## CuInCr4S8 (space group F-43m)
DFT (r2SCAN) results
net spin moment: 0.00 μB/atom